## Cr$_3$SeCl$_7$ (P3m1, trigonal)
r²SCAN+rVV10 results
computed least direct gap: 1.99 eV

## Nb$_3$Zr$_2$Sb$_3$ (P6$_3$/mcm, hexagonal)
PBE results
volume: 21.0 Å³ per atom

## LaSBr (P21/c)
vdW-DF3-opt2 results
density: 4.79 g/cm³
energy above competing phases: 4 meV/atom
lab value: LaSBr (CeSI type, orthorhombic, Pbca): density 4.72 g/cm³ (X-ray density)

## MoKO$_3$ (Pm$\bar{3}$m, cubic)
r2SCAN results
volume: 12.0 Å³ per atom